Computed values

linear response in r2SCAN predicts that L11 PtCu [R-3m] has an electron-phonon coupling constant λ of 0.16. linear response in PBEsol predicts that Cd1 Pd3 [I4/mmm] has an electron-phonon coupling constant λ of 0.36. linear response in PBEsol gives N1 Pd4 Tc2 [P3m1] an electron-phonon coupling constant λ of 0.41. linear response in PBEsol gives LaY [Fd-3m] an electron-phonon coupling constant λ of 1.02. linear response in PBEsol gives Au2 Pd1 [Immm] an electron-phonon coupling constant λ of 0.08. linear response in PBEsol predicts that Sc1 Te1 [P4/nmm] has an electron-phonon coupling constant λ of 0.43. linear response in r2SCAN predicts that C15 CaPt2 [Fd-3m] has an electron-phonon coupling constant λ of 0.49. linear response in PBEsol predicts that H1 S1 Zr1 [P-6m2] has an electron-phonon coupling constant λ of 2.15. linear response in PBEsol predicts that Pb1 Th1 [Fm-3m] has an electron-phonon coupling constant λ of 0.10. linear response in PBEsol gives CeRuSn [C2/m] an electron-phonon coupling constant λ of 0.21. linear response in PBEsol predicts that AuCu3-type YSn3 [Pm-3m] has an electron-phonon coupling constant λ of 0.98. linear response in PBEsol gives LuMo2Ga4 [I4/mmm] an electron-phonon coupling constant λ of 0.41.